r²SCAN run on bixbyite indium oxide, C substituting for O, charge state +2 (remark: such values missed their lab check) finished: O 1s binding energy shift relative to defect-free bulk in the initial-state approximation (single atom 3.2 Å from the defect centre) = 0.87 eV, O 1s binding energy shift relative to defect-free bulk in the initial-state approximation (single atom 3.3 Å from the defect centre) = 0.96 eV, O 1s binding energy shift relative to defect-free bulk in the initial-state approximation (single atom 3.7 Å from the defect centre) = 0.73 eV, O 1s binding energy shift relative to defect-free bulk in the initial-state approximation (single atom 4.7 Å from the defect centre) = 1.15 eV